Task: estimate the DFT-r2SCAN result for Ba3SrO4 [R-3m].
Answer: formation energy -2.80 eV/atom

Q: What does DFT-r2SCAN give for TiTa15Pt16Ga16 [I-43m]?
A: The formation energy is -0.69 eV/atom.

Task: estimate the r²SCAN+rVV10 result for BeWH4CO4 [P63mc].
Answer: formation energy -1.48 eV/atom

Task: estimate the r²SCAN+rVV10 result for TlSi9 [R-3m].
Answer: formation energy 0.05 eV/atom